Computed values

Task: estimate the DFT (r2SCAN) result for the substitutional Ni-Cl pair (both on Cu sites) in copper in Fm-3m, cubic (108-site supercell, 3.72 Å apart, on lattice sites 3.57 Å apart, sharing 4 host neighbours).
Answer: μ(Ni) 0.00 μB and μ(Cl) 0.00 μB